Calculated properties

[r2SCAN+rVV10] methylated amorphous SiO2 (a model of SiOCH), with 2.8 Si-CH3 and 1.4 OH per nm², reaction O-H* + AlHMe2 → O-AlHMe* + CH4 (AlHMe2 = hydridodimethylaluminium) at a full inhibitor layer of (dimethylamino)trimethylsilane (bound by SiMe3(NMe2) + H* → SiC3H9* + C2H7N; 0.7 per nm²), 1.45 nm² cell (remark: one patch of a glass that a learned potential made; the slab may have a lower form): transition-state Bader charge of the reacting O atom = -1.58 e, transition-state Bader charge of the reacting H atom = 0.52 e, transition-state Bader charge of the reacting Al atom = 2.39 e, transition-state Bader charge of the reacting C atom = -0.69 e